[DFT-r2SCAN] PbRuO3 in P63mc: calculated band-gap energy = 0.00 eV
[DFT-PBEsol] MnFeNi2 in Pmmm, no. 47, (110) surface, d_slab = 6.0 Å (remark: not the ground state): calculated band-gap energy = 0.00 eV
[DFT-r2SCAN] Sr4ZnIn3 in P4/mmm, no. 123, (110) surface, d_slab = 5.6 Å: calculated band-gap energy = 0.00 eV
[DFT-HSE06] marrite (AgPbAsS3): calculated band-gap energy = 2.05 eV
[DFT-HSE06] La3Fe2N3P2 in I4/mmm, no. 139, (100) surface, d_slab = 7.5 Å: calculated band-gap energy = 0.00 eV
[DFT-r2SCAN] VRu2Zn in Fm-3m, no. 225, (110) surface, d_slab = 8.4 Å: calculated band-gap energy = 0.00 eV
[TM] La2SbSe in R-3m, no. 166, (11-20) surface, d_slab = 6.6 Å: calculated band-gap energy = 0.00 eV
[GW (G0W0@PBEsol)] Cs3Na5Te8 in Cm, no. 8 (remark: doubtful: the cells may differ in a second way, such as a distortion that only some of them made, so their differences needn't come from the stated change): calculated band-gap energy = 1.42 eV